| Formula | Space group | Functional | Remark | Enthalpy of formation [eV/atom] |
|---|---|---|---|---|
| orthorhombic CePtZn | Pnma | GGA-PBEsol | - | -0.8 |
| rhombohedral ordered SrIn1.5Ga0.5O4 | R-3m | HSE | - | -2.0 |
| Pt3Cu7 | C2/m | HSE | doubtful: it includes the strain energy of another functional's geometry | -0.2 |
| orthorhombic Pd2P | Cmc21 | r²SCAN | - | -0.4 |